Computed values

## wurtzite GaN in P6<sub>3</sub>mc, no. 186, B atom occupying a Ga lattice site neighboring a Ca atom occupying a Ga lattice site, charge -1, Cs symmetry, local vibrational mode: the highest of 8 found about its light atoms, mainly a stretch of N-B
r2SCAN results
remark: the structure may be metastable in r2SCAN
harmonic vibrational frequency shift on substituting ¹⁰B for the defect's ¹¹B: 33.1 cm-1
harmonic wavenumber shift Δν for ¹⁵N-for-¹⁴N substitution at one nitrogen atom 1.46 Å from the defect's boron: -12.4 cm-1

## cubic AsGa, N interstitial, charge 0, C2v symmetry, local vibrational mode: the highest of 3, mainly a stretch of As-N
r2SCAN results
harmonic ¹⁴N → ¹⁵N isotope shift for the defect N atom: -22.6 cm-1